Simulation summary

When Al14Ca11O32 (space group C2, monoclinic) is calculated with r2SCAN meta-GGA, the density is 2.56 g/cm^3, the decomposition energy ΔEd (compound minus competing phases) is 14 meV atom⁻¹ and the cohesive energy of the solid is 6.18 eV per atom. When the (130) facet of C2SiZr4 (space group Cmcm, orthorhombic) is calculated with r2SCAN meta-GGA (remark: on (130), with the saddle 0.66 eV below the gas), the r2SCAN E_act for surface dissociation of NH3 (gas-phase initial state) is 0.00 eV. When the (10-1) facet of AuCa3Sn3 (space group C2/m, monoclinic) is calculated with r2SCAN meta-GGA, the surface energy per unit area is 0.66 J m⁻². When C2F6Te2 (space group P21/c, monoclinic) is calculated with HSE06 hybrid DFT, the calculated minimum direct band gap is 3.45 eV and the calculated band gap including spin-orbit coupling is 3.41 eV. We ran r2SCAN meta-GGA on the (102) surface of Y2NiAlGe5 (space group Amm2) (no spin) and found that its surface energy per unit area is 1.23 J m⁻². When the (100) facet of BaHf2O6Sr (space group Fm-3m, cubic) is calculated with r2SCAN meta-GGA, the adsorption energy of atomic hydrogen on a surface anion is 1.29 eV. When CGeTaV (space group P-3m1, trigonal) is calculated with r2SCAN meta-GGA, the modulus of elasticity in shear is 104 GPa and the Young's modulus (Y) is 267 GPa. We ran r2SCAN meta-GGA on antiperovskite Ca3OSn (remark: with most of the surface rearranged) and found that its {001} Wulff area fraction is 5 %. When Sc5Si6 (space group Cmmm) is calculated with r2SCAN meta-GGA, the calculated energy band gap is 0.00 eV. When MgGa2SiN4 (space group I-42m) is calculated with r²SCAN+rVV10, the effective hole mass mh* along the direction of largest mass is 1.62 m₀, the splitting between the top two valence bands at the VBM is 0.67 eV, the minimum VB1–VB2 splitting over states near the VBM is 0.49 eV and the energy separation between the VBM and the opposite-spin valence band edge is 0.00 eV. When AsFe15Ti16 (space group Fm-3m, cubic) is calculated with r2SCAN meta-GGA, the modulus of elasticity in shear is 63 GPa and the Young's modulus (Y) is 153 GPa. When O4PtZn2 (space group Imma, orthorhombic) is calculated with HSE06 hybrid DFT, the calculated energy band gap is 2.34 eV. When K (space group Im-3m) is calculated with r2SCAN meta-GGA, the formation energy is 0.00 eV per atom. When BaCuLaTe3 (space group Pnma, orthorhombic) is calculated with HSE06 with spin-orbit coupling where it matters, averaged at 300 K, over all directions, the average hole effective mass (HSE06) is 0.63 m₀. When the (0001) facet of Ge4Zr5 (space group P63/mcm, hexagonal) is calculated with r2SCAN meta-GGA, the surface energy per unit area is 1.58 J m⁻². We ran r²SCAN+U (on a learned potential's structures, which DFT didn't relax again where its forces were small, with any size correction from that potential's own relaxations) on B2CeNiO6 (space group R-3, rhombohedral) and found that its diffusion barrier of interstitial copper along the most favourable path is 0.574 eV. When Ca2P2S6 (space group P21/c, monoclinic) is calculated with HSE06 hybrid DFT, the calculated minimum direct band gap is 4.26 eV. We ran r²SCAN, harmonic on Ba5Sn3 (space group I4/mcm, tetragonal) and found that its lowest Γ-point optical phonon frequency (r2SCAN, negative if imaginary) is -9 cm^-1, its r2SCAN wavenumber of the highest optical mode at Γ excluding the non-analytical term is 152 cm^-1, its r2SCAN frequency of the softest cell-doubling mode (imaginary shown as negative) is -24 cm^-1, its wavenumber of the largest imaginary mode at the r²SCAN level (written as negative, 0 if absent) is -24 cm^-1 and its max. phonon freq. (r2SCAN) is 153 cm^-1. When the (310) facet of Al2InN3 (space group Cmc21, orthorhombic) is calculated with r2SCAN meta-GGA, the surface energy per unit area is 2.05 J m⁻². We ran r²SCANh on Zn7Be8IrS16 (space group P1) and found that its largest local moment is 1.37 μ_B, its saturation magnetisation μ_0M_s is 0.00 T and its energy change from FM to the most stable non-FM ordering is -2 meV per magnetic atom. We ran the study of adsorption in HSE06+D4 (starting from r²SCAN's structures) on the (10-10) surface of V2AlC MAX phase (space group P63/mmc) and found that its ΔE_ads of H (HSE06-D4) is -0.62 eV. When Rh2Ti3 (space group P4/mmm, tetragonal) is calculated with r2SCAN meta-GGA, the vF (rms) is 3.23 10⁵ m/s, the unscreened plasma frequency along a is 4.69 eV, the Drude plasma frequency for E ∥ b is 4.69 eV and the ωp (E ∥ c) is 2.41 eV. We ran r2SCAN meta-GGA on the (111) facet of Zn3Zr (space group Pm-3m, cubic) and found that its surface energy per unit area is 1.48 J m⁻². When tetragonal PbTiO3 (space group P4mm) is calculated with HSEsol, the calculated minimum direct band gap is 3.92 eV, the calculated band gap including spin-orbit coupling is 2.90 eV, the density is 7.95 g/cm^3 and the decomposition energy ΔEd (compound minus competing phases) is -19 meV atom⁻¹. Experiment gives it a density of 7.9 g/cm³ (single crystal).